With PBE0-D3(BJ)/SMD//B3LYP-D4, we obtain for the rupture of the Si–N linkage of Si(NH2)3-N(SiH3)2, a molecular model of silicon nitride, by HF together with acetic acid in aqueous medium (extra explicit H2O: 3, etchant: 1 mol/L, preassociated, mechanism: associative, path: alternative to lowest found) (remark: this method missed its lab check; ωB97M-V's Si-N barriers are far below those from measured etch rates) a Gibbs energy barrier at 25 °C (largest rise from the reactants or any minimum reached first) of 86.0 kJ/mol.
With ωB97M-V/SMD//B3LYP-D4, we obtain for the Si-N cleavage reaction in the SiN_x wet etch by aqueous HCl (model cluster Si(OH)3-NHSiH3) (3 additional explicit water molecules, 1 M preassociated etchant, direct pathway without an adduct, not the lowest pathway found) (remark: this method missed its lab check; ωB97M-V's Si-N barriers are far below those from measured etch rates) a Gibbs energy barrier at 25 °C (largest rise from the reactants or any minimum reached first) of 45.9 kJ/mol.
With ωB97M-V/SMD//B3LYP-D4, we obtain for Si-Si bond scission by HF2⁻(aq) in Si(OSiH3)(SiH3)2-SiH3 (a molecular model of Si under native oxide) (1 M etchant, 3 more waters treated explicitly, direct channel with no intermediate adduct, distinct from the lowest-lying path found) (remark: this method missed its lab check) a Gibbs energy barrier at 25 °C (largest rise from the reactants or any minimum reached first) of 98.7 kJ/mol.
With LC-ωPBE-D3(BJ)/SMD//B3LYP-D4, we obtain for H3O⁺-assisted cleavage of the Ge–O bond by HF in water for the GeCl(OH)2-OGeH3 cluster model of GeO2 (with 3 extra water molecules treated explicitly, 1 mol L⁻¹ preassembled etchant, via an associative pathway) (remark: this method missed its lab check) a Gibbs energy barrier at 25 °C (largest rise from the reactants or any minimum reached first) of 44.5 kJ/mol and a log10 of the Eyring rate per bond in s⁻¹ (25 °C, 1 mol/L of preassociated etchant) of 5.0.
With PBE0-D3(BJ)/SMD//B3LYP-D4, we obtain for the H2SO4-promoted aqueous-phase hydrolysis of the Si-O linkage in the Si(OH)F2-OSiH3 cluster representing SiO2 (with 3 extra water molecules treated explicitly, 1 mol L⁻¹ preassembled etchant, via an associative pathway) (remark: this method missed its lab check) a Gibbs energy barrier at 25 °C (largest rise from the reactants or any minimum reached first) of 56.3 kJ/mol and a log10 of the Eyring rate per bond in s⁻¹ (25 °C, 1 mol/L of preassociated etchant) of 2.9.
Calculations on aqueous-phase silicon–oxygen bond scission by HF2⁻ in silicon oxynitride modeled as the Si(NH2)(OH)2-OSiH3 cluster (3 extra explicit H2O, [etchant] = 1 M, associative alternative to the lowest pathway found) with ωB97M-V/SMD//B3LYP-D4 (remark: this method missed its lab check) yield a Gibbs energy barrier at 25 °C (largest rise from the reactants or any minimum reached first) of 72.8 kJ/mol.
With ωB97M-V/C-PCM//B3LYP-D4, we obtain for aqueous-phase silicon–oxygen bond scission by OH⁻ in silicon oxynitride modeled as the Si(NHSiH3)2(OH)-OSiH3 cluster (3 extra explicit H2O, [etchant] = 1 M, associative pathway) (remark: this method missed its lab check) a Gibbs energy barrier at 25 °C (largest rise from the reactants or any minimum reached first) of 36.1 kJ/mol and a log10 of the Eyring rate per bond in s⁻¹ (25 °C, 1 mol/L of etchant) of 6.5.
Calculations on the aqueous cleavage of the Ga-N bond of [Ga(OH)3-NH2]⁻ (a cluster model of GaN in an alkali) by F⁻ (3 further explicit waters, etchant at 1 mol/L, a path on which the metal first binds the new group) with r2SCAN-D4/SMD//B3LYP-D4 (remark: this method missed its lab check; continuum solvation is poor at so high a charge; the metal has fewer neighbors than in many solids, so may react far more easily than its film; the metal may hold too few waters; ωB97M-V's barriers on metals are below measured ones) yield a Gibbs energy barrier at 25 °C (largest rise from the reactants or any minimum reached first) of 35.9 kJ/mol and a log10 of the Eyring rate per bond in s⁻¹ (25 °C, 1 mol/L of etchant) of 6.5.
Calculations on Zr–N bond cleavage in Zr(OH)3-NHZr(OH)3 (a cluster model of an oxidized zirconium nitride surface) by H3PO4 in aqueous solution (extra explicit waters: 3, etchant: 1 M, path: new group binds to the metal first) with ωB97M-V/C-PCM//B3LYP-D4 (remark: this method missed its lab check; rough, as its top isn't a saddle; the metal has fewer neighbors than in many solids, so may react far more easily than its film; the metal may hold too few waters; ωB97M-V's barriers on metals are below measured ones; forms with a further bridge, which can be much lower, were left out) yield a Gibbs energy barrier at 25 °C (largest rise from the reactants or any minimum reached first) of 80.6 kJ/mol and a log10 of the Eyring rate per bond in s⁻¹ (25 °C, 1 mol/L of etchant) of -1.3.
Calculations on the SiH3–OSiH3 + HF/H3O⁺ reaction in water (Si–O cleavage, cluster model of hydrogen silsesquioxane) (extra explicit H2O: 3, etchant: 1 mol/L, preassociated, mechanism: associative, path: alternative to lowest found) with r2SCAN-D4/SMD//B3LYP-D4 (remark: this method missed its lab check; rough, as a constrained structure stands in for a saddle) yield a Gibbs energy barrier at 25 °C (largest rise from the reactants or any minimum reached first) of 61.4 kJ/mol.
Calculations on the aqueous cleavage of the Hf-O bond of Hf(OH)3-OAl(OH)2(H2O) (a cluster model of doped or mixed HfO2) by HF2⁻ (3 further explicit waters, etchant at 1 mol/L, a path on which the metal first binds the new group) with ωB97M-V/C-PCM//B3LYP-D4 (remark: this method missed its lab check; the metal has fewer neighbors than in many solids, so may react far more easily than its film; the metal may hold too few waters; ωB97M-V's barriers on metals are below measured ones; forms with a further bridge, which can be much lower, were left out) yield a Gibbs energy barrier at 25 °C (largest rise from the reactants or any minimum reached first) of 72.4 kJ/mol and a log10 of the Eyring rate per bond in s⁻¹ (25 °C, 1 mol/L of etchant) of 0.1.
With LC-ωPBE-D3(BJ)/SMD//B3LYP-D4, we obtain for Al–O bond cleavage by Cl⁻ in the aluminum silicate cluster model Al(OH)2(H2O)-OSi(OH)3 in aqueous solution (extra explicit waters: 3, etchant: 1 M, path: new group binds to the metal first) (remark: this method missed its lab check; the metal has fewer neighbors than in many solids, so may react far more easily than its film; the metal may hold too few waters; ωB97M-V's barriers on metals are below measured ones; forms with a further bridge, which can be much lower, were left out) a Gibbs energy barrier at 25 °C (largest rise from the reactants or any minimum reached first) of 53.8 kJ/mol and a log10 of the Eyring rate per bond in s⁻¹ (25 °C, 1 mol/L of etchant) of 3.4.
With PBE0-D3(BJ)/SMD//B3LYP-D4, we obtain for the aqueous cleavage of the In-O bond of [In(OH)3-OSi(OH)3]⁻ (a cluster model of a silicate of In) by H2O2 (keeping its O-O bond) (extra explicit waters: 3, etchant: 1 M, path: new group binds to the metal first) (remark: this method missed its lab check; the metal has fewer neighbors than in many solids, so may react far more easily than its film; the metal may hold too few waters; ωB97M-V's barriers on metals are below measured ones; forms with a further bridge, which can be much lower, were left out) a Gibbs energy barrier at 25 °C (largest rise from the reactants or any minimum reached first) of 36.6 kJ/mol and a log10 of the Eyring rate per bond in s⁻¹ (25 °C, 1 mol/L of etchant) of 6.4.
Calculations on HF attack on a GeCl3-OGeH3 cluster representing GeO2 with Ge–O bond rupture in aqueous medium (3 extra explicit H2O, [etchant] = 1 M, associative pathway) with r2SCAN-D4/SMD//B3LYP-D4 (remark: this method missed its lab check) yield a Gibbs energy barrier at 25 °C (largest rise from the reactants or any minimum reached first) of 36.1 kJ/mol and a log10 of the Eyring rate per bond in s⁻¹ (25 °C, 1 mol/L of etchant) of 6.5.
With LC-ωPBE-D3(BJ)/SMD//B3LYP-D4, we obtain for the aqueous cleavage of the Si-O bond of SiF2-O in the ring SiF2O(SiH2O)3 (a cluster model of SiO2) by HF2⁻ (3 extra explicit H2O, [etchant] = 1 M, associative pathway) (remark: this method missed its lab check) a Gibbs energy barrier at 25 °C (largest rise from the reactants or any minimum reached first) of 31.5 kJ/mol and a log10 of the Eyring rate per bond in s⁻¹ (25 °C, 1 mol/L of etchant) of 7.3.
Calculations on the aqueous-phase reaction of Si(OH)3-OH with HF and H3O⁺ that breaks the Si–O bond (extra explicit H2O: 3, etchant: 1 mol/L, preassociated, mechanism: associative, path: alternative to lowest found) with ωB97M-V/SMD//B3LYP-D4 (remark: this method missed its lab check) yield a Gibbs energy barrier at 25 °C (largest rise from the reactants or any minimum reached first) of 62.6 kJ/mol.
Calculations on the aqueous SiH(SiH3)(OH)-SiH3 + H3O⁺ reaction (acid hydrolysis of the Si–Si bond in a cluster model of silicon) (3 extra explicit H2O, [etchant] = 1 M, associative pathway) with PBE0-D3(BJ)/SMD//B3LYP-D4 (remark: this method missed its lab check; probably too high, as the hydronium must stay beside the bond) yield a Gibbs energy barrier at 25 °C (largest rise from the reactants or any minimum reached first) of 150.6 kJ/mol and a log10 of the Eyring rate per bond in s⁻¹ (25 °C, 1 mol/L of etchant) of -13.6.
With LC-ωPBE-D3(BJ)/SMD//B3LYP-D4, we obtain for Si–Si bond cleavage in Si(GeH3)(SiH3)(OH)-SiH3 (SiGe cluster model) by H2O in aqueous solution (direct mechanism in pure water, no adduct, 3 extra explicit H2O) (remark: this method missed its lab check) a Gibbs energy barrier at 25 °C (largest rise from the reactants or any minimum reached first) of 122.9 kJ/mol and a log10 of the Eyring rate per bond in s⁻¹ (25 °C, in pure water) of -8.7.
With LC-ωPBE-D3(BJ)/SMD//B3LYP-D4, we obtain for the aqueous cleavage of the Si-H bond of Si(GeH3)2(OH)-H (a cluster model of SiGe) by water (3 further explicit waters, in pure water, associative path) (remark: this method missed its lab check) a Gibbs energy barrier at 25 °C (largest rise from the reactants or any minimum reached first) of 103.1 kJ/mol and a log10 of the Eyring rate per bond in s⁻¹ (25 °C, in pure water) of -5.3.
Calculations on the breaking of the silicon-silicon bond in Si(OH)3-SiH3 (a molecular model of silicon) by the OH⁻ ion in water (2 extra explicit H2O, [etchant] = 1 M, associative pathway) with ωB97M-V/SMD//B3LYP-D4 (remark: this method missed its lab check) yield a Gibbs energy barrier at 25 °C (largest rise from the reactants or any minimum reached first) of 45.8 kJ/mol, a log10 of the Eyring rate per bond in s⁻¹ (25 °C, 1 mol/L of etchant) of 4.8 and a log10 of the second-order Eyring rate constant per bond in L mol⁻¹ s⁻¹ (25 °C, dilute limit) of 9.2.
Calculations on aqueous-phase Si–N bond cleavage by H2O, aided by ethylenediamine, in the SiN_x model cluster Si(NHSiH3)2(OH)-NHSiH3 (3 extra explicit H2O, [etchant] = 1 M, associative pathway) with ωB97M-V/C-PCM//B3LYP-D4 (remark: this method missed its lab check; ωB97M-V's Si-N barriers are far below those from measured etch rates) yield a Gibbs energy barrier at 25 °C (largest rise from the reactants or any minimum reached first) of 67.8 kJ/mol and a log10 of the Eyring rate per bond in s⁻¹ (25 °C, 1 mol/L of etchant) of 0.9.
With PBE0-D3(BJ)/SMD//B3LYP-D4, we obtain for the Si–N bond-breaking reaction between OH⁻ and a cluster mimicking silicon nitride (Si(NH2)F2-N(SiH3)2) under aqueous conditions (3 extra explicit H2O, [etchant] = 1 M, associative alternative to the lowest pathway found) (remark: this method missed its lab check; ωB97M-V's Si-N barriers are far below those from measured etch rates) a Gibbs energy barrier at 25 °C (largest rise from the reactants or any minimum reached first) of 66.2 kJ/mol.
With ωB97M-V/C-PCM//B3LYP-D4, we obtain for the aqueous cleavage of the Si-O bond of Si(CH3)(OH)2-OSiH3 (a cluster model of a low-k organosilicate) by H2SO4 (3 further explicit waters, etchant at 1 mol/L, its parts already together, an alternative to the lowest path found, associative path) (remark: this method missed its lab check) a Gibbs energy barrier at 25 °C (largest rise from the reactants or any minimum reached first) of 73.2 kJ/mol.
With PBE0-D3(BJ)/SMD//B3LYP-D4, we obtain for the aqueous cleavage of the Ge-H bond of Ge(GeH3)2(OH)-H (a cluster model of germanium) by HF2⁻ (3 further explicit waters, etchant at 1 mol/L, an alternative to the lowest path found, direct path with no adduct) (remark: this method missed its lab check; ωB97M-V's barriers for Ge and SiGe are far above those from measured etch rates) a Gibbs energy barrier at 25 °C (largest rise from the reactants or any minimum reached first) of 119.8 kJ/mol.